Computed values

## Sc4SnSb2Se [I-42m]
DFT-HSE06 results
volume: 33.8 Å^3/atom

## MgZrCu [P4/nmm]
mTASK results
DOS within ~0.2 eV of EF: 0.321 states/eV per atom

## C1 Si8 Sn1 [R3m]
GFN1-xTB (tight binding) results
DOS within ~0.2 eV of EF: 0.142 states/eV per atom

## Ba3 Cr2 O8 [R-3m]
MS-PBEl results
magnetization M: 0.15 Bohr magnetons per atom

## ZrTaGaC [P63mc]
PET-OMat-S (machine-learned potential) results
ΔE relative to the P-3m1 ordered structure (0% unlike pairs): -30.65 meV atom⁻¹

## ordered Zn0.2Cd0.2Hg0.6S0.4Te0.6 [Pm], (001)-plane biaxial strain: -0.5%
MACE-MPA-0 (machine-learned potential) results
E(ε) − E(0): 0.366 meV atom⁻¹
direction-averaged in-plane stress σip (positive for tension): -0.377 GPa

## Hf1 Mg1 Sb2 Ti2 [I4mm]
revTPSS results
remark: doubtful: the average over energy may be far from the value at the Fermi level itself, and can even change the other way
DOS within ~0.2 eV of EF: 0.878 states/eV per atom

## NiTi [P-3], +2.25% shear strain between [0001] and [1-100]
r²SCAN+rVV10 results
DOS within ~0.4 eV of EF: 1.076 states/eV per atom

## Ti2Rh [I4/mmm], +1.5% uniaxial strain along [001]
SevenNet-l3i5 (machine-learned potential) results
volume: 15.5 Å^3/atom

## FeCoNi14 [Amm2]
r²SCAN+rVV10 results
DOS within ~0.4 eV of EF: 1.062 states/eV per atom
near-EF spin polarization: -74.14 %
largest atomic spin magnetic moment: 3.106 μ_B

## Bi1 S4 Ta1 [Pnna]
DFT-PBEsol results
volume: 22.8 Å^3/atom

## Sn2InTe4 [P2/m]
SG4 results
remark: doubtful: it includes the strain energy of another functional's geometry
formation energy: -0.20 eV atom⁻¹

## N4 Ta2 V1 W1 [P3m1], (0001)-plane biaxial strain: -2.4%
DFT-r2SCAN results
a: 2.793 angstrom
lattice constant c: 11.51 angstrom
density ρ: 13.94 g/cm3
mean distance to the closest neighbouring atom: 2.139 angstrom
minimum distance from N to its nearest neighbors: 2.059 angstrom
distance from N to its farthest first-shell neighbor: 2.225 angstrom

## Ba1 Li2 O4 Si1 [I-42m], +2% biaxial strain in (100), no Poisson relaxation
DFT-HSE06 results
computed band gap Eg: 6.20 eV

## Co8 Ga1 Ni1 Ta2 [P3m1]
MACE-MPA-0 (machine-learned potential) results
elastic stiffness c44: 50.79 GPa
Voigt-Reuss-Hill Poisson ratio ν_VRH: 0.356
polycrystalline P-wave velocity: 5.154 km/s
S-wave velocity of the polycrystalline material: 2.437 km/s
θD from elastic constants: 353.9 K

## Sc4RhPt2Pd [R-3m]
DFT-PBEsol results
volume: 17.1 Å^3/atom

## Al1 In1 Mg1 Sc1 [Pmmm]
PET-OMAD-S (machine-learned potential) results
compression modulus: 62 GPa

## Ag2 Li1 Nb1 Se4 [P-42m]
WC results
formation energy: -0.58 eV atom⁻¹

## Cd2 N4 Nb1 W1 [P-6m2]
DFT-r2SCAN results
volume: 11.7 Å^3/atom

## Cr1 O6 Sn2 [P42/mnm]
DFT-r2SCAN results
a: 4.644 angstrom
lattice constant c: 9.391 angstrom
density ρ: 6.321 g/cm3
mean distance to the closest neighbouring atom: 1.951 angstrom
minimum distance from O to its nearest neighbors: 1.909 angstrom
distance from O to its farthest first-shell neighbor: 2.087 angstrom

## Al2 Hf1 N5 Ti2 [R-3m]
DFT-r2SCAN results
density ρ: 6.964 g/cm3
mean distance to the closest neighbouring atom: 2.075 angstrom
a: 2.979 angstrom
lattice constant c: 37.06 angstrom
mean bond length between the Al site and its 6 nearest neighbours: 2.054 angstrom

## ordered Mg0.4Hg0.6Se0.8Te0.2 [Imm2]
DFT-r2SCAN results
formation energy: -0.67 eV atom⁻¹

## Co6 Pt1 Rh1 [P-6m2]
DFT (LDA) results
remark: without LO-TO splitting
highest phonon wavenumber at q = 0 (without LO–TO splitting): 286 cm-1

## Co2 Fe1 Zn1 [Fm-3m]
PBEsol+DMFT results
max. long-lived d moment (PM state): 2.477 μ_B
maximum equal-time d-shell moment: 2.702 μ_B